{"formula": "a single Co adatom at an A step (with a square microfacet) of Re(0001)", "xc": "RPBE", "remark": "the same calculation in r2SCAN+rVV10 missed its lab check on barriers; functionals disagree on its spin", "energy barrier for adatom hops across the upper terrace [eV]": 0.320, "energy barrier for hops parallel to the step, at its lower edge [eV]": 0.905, "step-down diffusion barrier via the hopping mechanism, relative to the upper-edge site [eV]": 0.632, "ES barrier for descent by hopping, E_saddle(step) − E_saddle(terrace) [eV]": 0.333, "Eex for descent of the step (from the upper edge) [eV]": 0.781, "Ehrlich–Schwöbel barrier via atomic exchange (saddle-point energy at the step minus that on the terrace) [eV]": 0.482}
{"formula": "isolated Mo adatom at the A step of stepped Ag(111) (square microfacet)", "xc": "RPBE", "remark": "the same calculation in r2SCAN+rVV10 missed its lab check on barriers; the adatom is metastable, as it's lower once it enters or rearranges the surface", "energy barrier for adatom hops across the upper terrace [eV]": 0.037, "energy barrier for hops parallel to the step, at its lower edge [eV]": 0.271, "step-down diffusion barrier via the hopping mechanism, relative to the upper-edge site [eV]": 0.408, "ES barrier for descent by hopping, E_saddle(step) − E_saddle(terrace) [eV]": 0.381, "Eex for descent of the step (from the upper edge) [eV]": 0.157, "Ehrlich–Schwöbel barrier via atomic exchange (saddle-point energy at the step minus that on the terrace) [eV]": 0.130}
{"formula": "isolated Ag adatom at the A step of stepped Ru(0001) (square microfacet)", "xc": "r2SCAN+rVV10", "remark": "this method missed its lab check on barriers; the slab's magnetism may be an artefact", "energy barrier for adatom hops across the upper terrace [eV]": 0.074, "step-down diffusion barrier via the hopping mechanism, relative to the upper-edge site [eV]": 0.428, "ES barrier for descent by hopping, E_saddle(step) − E_saddle(terrace) [eV]": 0.399}
{"formula": "isolated Pt(ads) at step B (triangular microfacet) of Hf(0001)", "xc": "PBEsol", "remark": "the same calculation in r2SCAN+rVV10 missed its lab check on barriers", "energy barrier for adatom hops across the upper terrace [eV]": 0.325, "energy barrier for hops parallel to the step, at its lower edge [eV]": 0.193, "step-down diffusion barrier via the hopping mechanism, relative to the upper-edge site [eV]": 1.557, "ES barrier for descent by hopping, E_saddle(step) − E_saddle(terrace) [eV]": 1.197, "Eex for descent of the step (from the upper edge) [eV]": 0.679, "Ehrlich–Schwöbel barrier via atomic exchange (saddle-point energy at the step minus that on the terrace) [eV]": 0.319}
{"formula": "isolated Ag(ads) at step B (triangular microfacet) of Ti(0001)", "xc": "PBEsol", "remark": "the same calculation in r2SCAN+rVV10 missed its lab check on barriers", "energy barrier for adatom hops across the upper terrace [eV]": 0.030, "energy barrier for hops parallel to the step, at its lower edge [eV]": 0.192, "step-down diffusion barrier via the hopping mechanism, relative to the upper-edge site [eV]": 0.746, "ES barrier for descent by hopping, E_saddle(step) − E_saddle(terrace) [eV]": 0.798, "Eex for descent of the step (from the upper edge) [eV]": 0.322, "Ehrlich–Schwöbel barrier via atomic exchange (saddle-point energy at the step minus that on the terrace) [eV]": 0.373}
{"formula": "isolated Ag(ads) at step B (triangular microfacet) of Au(111)", "xc": "PBEsol", "remark": "the same calculation in r2SCAN+rVV10 missed its lab check on barriers", "energy barrier for adatom hops across the upper terrace [eV]": 0.084, "energy barrier for hops parallel to the step, at its lower edge [eV]": 0.302, "step-down diffusion barrier via the hopping mechanism, relative to the upper-edge site [eV]": 0.325, "ES barrier for descent by hopping, E_saddle(step) − E_saddle(terrace) [eV]": 0.171, "Eex for descent of the step (from the upper edge) [eV]": 0.398, "Ehrlich–Schwöbel barrier via atomic exchange (saddle-point energy at the step minus that on the terrace) [eV]": 0.244}
{"formula": "isolated Zn(ads) at step B (triangular microfacet) of Al(111)", "xc": "RPBE", "remark": "the same calculation in r2SCAN+rVV10 missed its lab check on barriers", "energy barrier for adatom hops across the upper terrace [eV]": 0.073, "energy barrier for hops parallel to the step, at its lower edge [eV]": 0.223, "step-down diffusion barrier via the hopping mechanism, relative to the upper-edge site [eV]": 0.035, "ES barrier for descent by hopping, E_saddle(step) − E_saddle(terrace) [eV]": 0.065, "Eex for descent of the step (from the upper edge) [eV]": 0.041, "Ehrlich–Schwöbel barrier via atomic exchange (saddle-point energy at the step minus that on the terrace) [eV]": 0.072}
{"formula": "a single Ag adatom at a B step (with a triangular microfacet) of Pd(111)", "xc": "RPBE", "remark": "the same calculation in r2SCAN+rVV10 missed its lab check on barriers; the slab's magnetism may be an artefact", "energy barrier for adatom hops across the upper terrace [eV]": 0.068, "energy barrier for hops parallel to the step, at its lower edge [eV]": 0.291, "step-down diffusion barrier via the hopping mechanism, relative to the upper-edge site [eV]": 0.394, "ES barrier for descent by hopping, E_saddle(step) − E_saddle(terrace) [eV]": 0.350, "Eex for descent of the step (from the upper edge) [eV]": 0.429, "Ehrlich–Schwöbel barrier via atomic exchange (saddle-point energy at the step minus that on the terrace) [eV]": 0.384}
{"formula": "isolated Pt(ads) at step B (triangular microfacet) of Co(0001)", "xc": "RPBE", "remark": "the same calculation in r2SCAN+rVV10 missed its lab check on barriers; the adatom is metastable, as it's lower once it enters or rearranges the surface", "energy barrier for adatom hops across the upper terrace [eV]": 0.119, "energy barrier for hops parallel to the step, at its lower edge [eV]": 0.480, "step-down diffusion barrier via the hopping mechanism, relative to the upper-edge site [eV]": 0.539, "ES barrier for descent by hopping, E_saddle(step) − E_saddle(terrace) [eV]": 0.325, "Eex for descent of the step (from the upper edge) [eV]": 0.118, "Ehrlich–Schwöbel barrier via atomic exchange (saddle-point energy at the step minus that on the terrace) [eV]": -0.095}